DFT results

According to PET-OMAD-S (machine-learned potential), tetragonal CsPb₂Br₅ has a ΔE_f of -1.28 eV per atom.